Simulation summary

- 3C-silicon carbide (F4̄3m), Fe(C) defect, uncharged defect, iron relaxed away from the ideal site, effectively an interstitial with an adjacent vacancy: r2SCAN meta-GGA distance from Fe to Si (the 3 nearest Si among the neighbors of Fe and of its starting site) 2.06 Å, stretching force constant between Fe and Si (the 3 nearest Si among the neighbors of Fe and of its starting site) 15.0 eV/Å², distance from Fe to C (the 3 nearest C among the neighbors of Fe and of its starting site) 2.23 Å, stretching force constant between Fe and C (the 3 nearest C among the neighbors of Fe and of its starting site) 3.1 eV/Å², distance from Fe to Si (the 4th nearest Si among the neighbors of Fe and of its starting site) 2.82 Å, stretching force constant between Fe and Si (the 4th nearest Si among the neighbors of Fe and of its starting site) -3.7 eV/Å²